Computed values

## ordered Hf0.5Zr0.5O2 [Pc], yttrium–nitrogen defect pair (Y_Hf–N_O), orthorhombic (polar), (001) planes occupied alternately by Hf and Zr, defect charge +3, O site with CN = 3, C1 local symmetry
HSE06 at r²SCAN's lattice results
interatomic distance d_N–O from the defect N, averaged over 2 adjacent O atoms: 1.329 Å

## cubic Sc2O3 [Ia-3], nitrogen–magnesium defect pair (N_O–Mg_Sc), C1-symmetric defect with net charge +3
RPBE at r²SCAN's lattice results
interatomic distance d_N–O from the defect N, averaged over 2 adjacent O atoms: 1.374 Å
interatomic distance d_Mg–O from the defect Mg, averaged over 3 adjacent O atoms: 2.005 Å